According to rev-vdW-DF2, the reaction Al(C2H5)3* → Al(C2H5)2* + C2H5* on Al-terminated γ-TiAl(110) precovered with 2.9 CH3CH(CH3)O per nm² (cell cross-section 1.37 nm^2) (remark: this method missed its lab check on clean surfaces' barriers; the saddle has no imaginary mode on a rigid slab; any barrier to entering the layer is left out) has an ETS − E(gas-phase reactant) of -0.88 eV. According to r2SCAN meta-GGA, a N-on-Al antisite in wurtzite AlN (charge +3, Cs symmetry, local vibrational mode: the 2nd highest of 2) has a ν_harm(¹⁵N) − ν_harm(¹⁴N) for isotopic substitution of the defect N of -22.5 cm^-1.